1. molybdenite (moly disulfide) in P6₃/mmc, No. 194, Si on the Mo site (SiMo): DFT-HSE06 distance from the Si atom to its nearest neighbour, S (charge 0) 2.20 Å, displacement of the Si atom from the lattice site (charge 0) 0.51 Å, distance from the Si atom to its nearest neighbour, S (charge -1) 2.29 Å, displacement of the Si atom from the lattice site (charge -1) 0.02 Å, distance from the Si atom to its nearest neighbour, S (charge -2) 2.30 Å, displacement of the Si atom from the lattice site (charge -2) 0.01 Å